DFT results

[DFT-r2SCAN] VReTcP (space group I4̄): atomic volume = 13.3 Å^3/atom
[r2SCAN+rVV10] RbRh₂As₂ (space group I4/mmm): atomic volume = 22.1 Å^3/atom
[r2SCAN+rVV10] TlAl2O2(AsO4) (space group I-4): atomic volume = 16.7 Å^3/atom
[DFT-r2SCAN] CsNaAs₂O₆ (space group P1): atomic volume = 18.8 Å^3/atom
[DFT-r2SCAN] PdZn₂ (space group Pnma): atomic volume = 14.0 Å^3/atom
[DFT-PBE] NaBeP (space group P4/nmm): atomic volume = 15.9 Å^3/atom
[r2SCAN+rVV10] Sr₃Sb₂Te₂S₄ (space group R3̄m): atomic volume = 28.6 Å^3/atom
[DFT-r2SCAN] layered LiVO2 (space group R-3m): atomic volume = 8.8 Å^3/atom